Calculated properties

CsRbReS4 (P2_1/m); HSE06 hybrid DFT; maximum absolute local magnetic moment on Re (atomic-sphere integration): 0.45 Bohr magnetons
Ca2FeRhO6 (P-1); HSE06 hybrid DFT; maximum absolute local magnetic moment on Fe (atomic-sphere integration): 3.95 Bohr magnetons; maximum absolute local magnetic moment on Rh (atomic-sphere integration): 0.99 Bohr magnetons; maximum absolute local magnetic moment on O (atomic-sphere integration): 0.21 Bohr magnetons
BaAg(SeO4)2 (P-1); HSE06 hybrid DFT; maximum absolute local magnetic moment on Ag (atomic-sphere integration): 0.57 Bohr magnetons
TlPt(PO4)2 (R-3); HSE06 hybrid DFT; maximum absolute local magnetic moment on Tl (atomic-sphere integration): 0.22 Bohr magnetons; maximum absolute local magnetic moment on O (atomic-sphere integration): 0.18 Bohr magnetons
PdIrO4 (P2/m); HSE06 hybrid DFT; maximum absolute local magnetic moment on Ir (atomic-sphere integration): 0.52 Bohr magnetons; maximum absolute local magnetic moment on O (atomic-sphere integration): 0.14 Bohr magnetons
Er2Co(SO4)2(TeO3)2 (P-1); HSE06 hybrid DFT (remark: 4f moments left out); maximum absolute local magnetic moment on Co (atomic-sphere integration): 2.63 Bohr magnetons
KNa4FeO4 (Pbca); HSE06 hybrid DFT; maximum absolute local magnetic moment on Fe (atomic-sphere integration): 3.73 Bohr magnetons; maximum absolute local magnetic moment on O (atomic-sphere integration): 0.19 Bohr magnetons
BaLaTi2O5 (P4/mmm); HSE06 hybrid DFT; maximum absolute local magnetic moment on Ti (atomic-sphere integration): 0.39 Bohr magnetons